c-silicon, (Zn_Si–F_i) defect complex, charge +1, spin 1, about Cs symmetry, nucleus: Si with 3 Si at 2.32 to 2.34 Å and 1 Zn at 2.44 Å, with the most spin by PBEsol on HSE06 geometries (remark: the ground state is unsure; not fully relaxed; sensitive to the k-mesh; the isotropic part lacks core polarization) => Fermi-contact hyperfine coupling a for silicon-29 -14.9 MHz, anisotropic ²⁹Si hyperfine constant b (A∥ = a + 2b) -10.1 MHz